Calculated properties

Cu impurity in elemental ruthenium in P6₃/mmc, No. 194 was studied in PBEsol on r2SCAN geometries (remark: the same calculation in r2SCAN missed its lab check on differences between solutes), where its equilibrium Ea for diffusion via vacancies, from the ground-state site equals 4.96 eV.
Within optB86b-vdW on r2SCAN geometries, dissolved Co in Zr in P63/mmc (remark: the same calculation in r2SCAN missed its lab check on differences between solutes; this route is in doubt) is found to have an equilibrium Ea for diffusion via vacancies, from the ground-state site of 3.00 eV.
Si impurity in elemental rhodium in Fm3̄m, No. 225 was studied in PBEsol on r2SCAN geometries (remark: the same calculation in r2SCAN missed its lab check on differences between solutes), where its equilibrium Ea for diffusion via vacancies, from the ground-state site equals 3.35 eV.
Within RPBE on r2SCAN geometries, dissolved Li in Ir in Fm-3m (remark: the same calculation in r2SCAN missed its lab check on differences between solutes) is found to have an equilibrium Ea for diffusion via vacancies, from the ground-state site of 3.80 eV.
Ag impurity in rhenium in P6₃/mmc, No. 194 was studied in optB86b-vdW on r2SCAN geometries (remark: the same calculation in r2SCAN missed its lab check on differences between solutes), where its equilibrium Ea for diffusion via vacancies, from the ground-state site equals 4.89 eV.
Ru impurity in osmium in P6₃/mmc, No. 194 was studied in r²SCAN (remark: this method missed its lab check on differences between solutes), where its equilibrium Ea for diffusion via vacancies, from the ground-state site equals 6.45 eV.
Hf impurity in molybdenum in Im3̄m, No. 229 was studied in RPBE on r2SCAN geometries (remark: the same calculation in r2SCAN missed its lab check on differences between solutes), where its equilibrium Ea for diffusion via vacancies, from the ground-state site equals 3.96 eV.
Within PBEsol on r2SCAN geometries, dissolved W in Nb in Im-3m (remark: the same calculation in r2SCAN missed its lab check on differences between solutes) is found to have an equilibrium Ea for diffusion via vacancies, from the ground-state site of 4.20 eV.